First-principles data

Formula, System, Theory, Remark, Result
gaseous SbCl2(SMe)⁻, "doublet, anion of: dichloro(methanethiolato)antimony", ωB97X-D3(BJ), -, center-to-ligand d_min(Sb–Cl) 2.574 angstrom; longest Sb–Cl distance from the central atom to a ligand 2.616 angstrom; Sb–S interatomic distance 2.415 angstrom; angle subtended at Sb by two Cl atoms 175 deg; minimum Cl-Sb-S angle 82 deg; maximum Cl-Sb-S angle 93 deg
polar orthorhombic (Pca21) ZrO2 with Nb on 12.5% of the cation sites and compensating vacancies on 3.12% of the cation sites, "stress-free, one quasi-random Zr27Nb4O64 cell, single domain, axis 1 the long one and 3 along the polarization as counted from fluorite", DFT-LDA, not checked against measurements, piezoelectric stress constant e33 -1.67 C/m²; piezoelectric stress constant e31 -1.50 C/m²; piezoelectric stress constant e32 -1.69 C/m²; piezoelectric stress constant e15 -0.22 C/m²; piezoelectric stress constant e24 0.65 C/m²
amorphous TiO2 with 4.1 OH per nm², "reaction O-H* + MoCl5 → O-MoCl4* + HCl at a full inhibitor layer of ethanol (bound by EtOH + OH* → C2H5O* + H2O; 4.1 per nm²), less one molecule per cell,, 1.46 nm² cell", HSE06-D3(BJ)//r²SCAN+rVV10, "not checked against measurements; from a constrained structure, not a true saddle; one patch of a glass that a learned potential made; the products lie above the transition state", "transition-state energy referenced to the reactants at infinite separation -0.53 eV; ΔE‡ shift of the TS level by the inhibitor (inhibited − uninhibited, best site on each) 0.59 eV"
N at the Σ3 symmetric tilt boundary with (112) boundary plane and [11̄0] tilt axis in fcc Ir, "solute replacing Ir at the GB plane, 0.72 nm² of boundary per solute atom", r2SCAN meta-GGA, this method missed its lab check; the solute relaxes over 1 Å off that site, "solute trapping energy relative to an interstitial site in bulk Ir, negative if trapped -0.42 eV"
Mn segregant at the Ti-terminated Ir(111)/TiN(111) coincidence interface, "interfacial solute density of one atom per 1.02 nm², 16:13 surface cells in coincidence at 13.9°, TiN side strained by 0.8% and 0.8%", GGA-PBEsol, "not checked against measurements; an idealized interface, with no sites tried inside the TiN", min E_seg vs. substitutional solute in bulk Ir (E_seg < 0: segregation favored) 0.08 eV
N_O defect in a-In-Ga-O (In/Ga = 3/1), "O site with d(O–Ga) = 2.01 Å and d(O–In) = 2.07, 2.08, 2.28 Å in the defect-free cell", r2SCAN meta-GGA, "a learned potential made the glass; not checked against measurements, and a related check on crystals missed; a single hole may be bound too weakly; one site in one model", donor ionization energy (+1/0) 0.20 eV; (0/-1) CTL below the CBM 0.66 eV; (+1/0) CTL above the VBM 1.05 eV; acceptor ionization energy (0/-1) 0.58 eV
Si dangling bond (backed by three N) with added Cl near the interface of SiO2 on Si3N4, "2.0 Å deep in a-Si₃N₄, measured from interface 1", r2SCAN meta-GGA, one site in one model; shallow levels aren't counted; a lower structure may be missing, Fermi-level-independent charge state in the band gap of amorphous Si₃N₄ 0.00 e
reaction Ti(N(CH3)2)2* + H* → Ti(N(CH3)2)* + HN(CH3)2* on Al-terminated γ-TiAl(110), -, r²SCAN+rVV10//rev-vdW-DF2, "the same calculation in rev-vdW-DF2 missed its lab check; the energy of spin polarization is rev-vdW-DF2's; the saddle is only one stage's, and another may be higher; DFT didn't follow the whole path; the slab's lower magnetic state isn't used", activation energy E_a (reference: reactants adsorbed separately) 1.83 eV
gas-phase dissociative electron attachment e⁻ + CoCp(CO)2 → CoCp(CO)⁻ + CO, -, ωB97M-V//ωB97X-D3(BJ), "not checked against measurements; unsure, as CCSD(T) disagrees; the double hybrid and the other functionals disagree; spin-contaminated", thermodynamic threshold energy at 0 K 0.28 eV
"amorphous MoO₃ with an OH density of 4.1 nm⁻², as a model of native Mo oxide", "reaction [C2H5O]* + Hf(NMe2)4 → NMe2* + [C2H5O]Hf(NMe2)3 (Hf(NMe2)4 = tetrakis(dimethylamido)hafnium) at a full inhibitor layer of ethanol (bound by EtOH + OH* → C2H5O* + H2O; 3.4 per nm²), less one molecule per cell,, 1.46 nm² surface unit cell", optB88-vdW//r²SCAN+rVV10, "not checked against measurements; a higher saddle may lie on the way; a structure isn't fully relaxed; from a constrained structure, not a true saddle; one patch of a glass that a learned potential made", E_a from the adsorbed state 0.42 eV
beta-Si₃N₄, "Y atom occupying a Si lattice site (YSi), charge +1, spin 1, about Cs symmetry, nucleus: N with 3 Si at 1.73 to 1.75 Å, 2.59 Å from the atom with the most spin", DD-PBE0 on HSE06 geometries, -, ¹⁴N isotropic hyperfine coupling constant 6.00 MHz; dipolar hyperfine coupling T of ¹⁴N (A∥ = A_iso + 2T) 3.16 MHz; quadrupolar coupling constant C_Q for nitrogen-14 -1.80 MHz; N↑ − N↓ in the atom's Voronoi cell 0.110 electrons
hydroxylated monoclinic HfO₂(1̄11) with 2.3 terminal and 2.3 bridging OH/nm², "reaction O-H* + O-Hf(NEt2)3* → (O)2Hf(NEt2)2* + HNEt2 (later ligand exchange; following O-H* + Hf(NEt2)4 → O-Hf(NEt2)3* + HNEt2; the grafted Hf is bonded to two O of the surface), surface cell area 1.31 nm²", ωB97M-V//r²SCAN+rVV10, not checked against measurements, "ΔE to the non-interacting products (reaction energy) 1.43 eV; ΔE_r at the best site identified, products at infinite separation 0.73 eV; reaction energy, final state = products on the surface before desorption 0.32 eV; desorption energy E_des (gaseous product) 1.11 eV"
amorphous InGaO_x (In/Ga = 2/1), "Ga atom (bonded to 5 O; 3.31 Å from the defect) at an O vacancy (charge 0; the missing O was bonded to 3 In and 1 Ga; nearest metals In at 1.7 Å, In at 2.0 Å, Ga at 2.2 Å, In at 2.7 Å and Ga at 3.3 Å)", LAK on r²SCAN geometries, "such values missed their lab check; a learned potential made the glass; includes a lasting rearrangement of the glass; the sign means little, as η is near 1", nuclear quadrupole coupling constant C_Q of ⁷¹Ga 15.7 MHz
amorphous Ga-Zn oxide (Ga:Zn = 1:5), "Ga atom (bonded to 4 O; 3.92 Å from the defect) at an O vacancy holding two H (charge +2; as one H on metal and a hydroxyl; the missing O was bonded to 2 Ga and 1 Zn; nearest metals Ga at 1.4 Å, Zn at 1.9 Å, Ga at 2.3 Å, Zn at 3.6 Å and Zn at 3.6 Å)", r2SCAN meta-GGA, "not checked against measurements; a learned potential made the glass; includes a lasting rearrangement of the glass; without the cell's charged background, about 0.2 eV higher per unit of positive charge; with the core hole its sign may differ", initial-state Ga 1s core-level binding energy shift relative to the Ga average in the defect-free film 0.20 eV; change in the atom's initial-state Ga 1s binding energy on introducing the defect -0.33 eV
a-Ta₂O₅ with a surface OH coverage of 4.7 per nm², "MoO2Cl2 adsorbed on a full inhibitor layer of (dimethylamino)trimethylsilane (bound by SiMe3(NMe2) + H* → SiC3H9* + C2H7N; 3.9 per nm²), less one molecule per cell,, 1.27 nm² surface unit cell", r²SCAN+rVV10, one patch of a glass that a learned potential made; the slab has a lower form, closest approach of the molecule's Cl to any surface H atom 2.55 angstrom; closest approach of the molecule's O to any surface H atom 1.73 angstrom; closest approach of the molecule's Mo to any surface O atom 2.16 angstrom; elevation of the precursor's Mo above the highest non-hydrogen atom of the undisturbed layer -0.1 angstrom; adsorbate net charge from Bader analysis -0.14 e
gas-phase dissociative electron attachment e⁻ + MoO2(OEt) → MoO2⁻ + OEt, -, ωB97M-V//ωB97X-D3(BJ), not checked against measurements; a structure keeps a stray imaginary mode, thermodynamic threshold energy at 0 K 2.30 eV